Simulation summary

| crystal | symmetry | system | theory | result |
|---|---|---|---|---|
| cubic Cu | No. 225 | substitutional Co-S pair (both on Cu sites), 108-site supercell, 2.36 Å apart, on lattice sites 2.53 Å apart, sharing 4 host neighbours | DFT (r2SCAN) | relaxation volume change ΔV_rel on pairing -0.5 Å³; greatest distance moved by a host atom 0.06 Å; Co Bader charge 0.23 e; d_min(Co-Cu) 2.53 Å; displacement of Co from the ideal lattice site 0.01 Å; S Bader charge -0.76 e |
| NiSi | Pnma | C-O pair (C off-centre on a vacant Ni site and O off-centre on a vacant Ni site), MnP type structure, 96-site supercell, 2.54 Å apart, on lattice sites 2.65 Å apart, sharing 1 host neighbour, C beside 4 Si, O beside 3 Si | DFT (r2SCAN) | relaxation volume change ΔV_rel on pairing 0.5 Å³; greatest distance moved by a host atom 1.14 Å; C Bader charge -2.70 e; d_min(C-Si) 1.85 Å; displacement of C from the ideal lattice site 0.96 Å; O Bader charge -1.70 e |